- 4H-SiC in P6<sub>3</sub>mc, #186, Mg<sub>C</sub>, polytype 4H, Mg relaxed away from the quasi-cubic C position, resembling a vacancy–interstitial pair, 1×10²⁰ neutral defects per cm³: HSE06 (partly with r²SCAN force constants) + T-matrix and Boltzmann transport (remark: the same calculation in r2SCAN missed its lab check; from a small supercell, whose images affect the defect strongly) phonon thermal conductivity normal to the c-axis at 300 K 174 W/mK, κ<sub>L</sub> ∥ c at 300 K 157 W/mK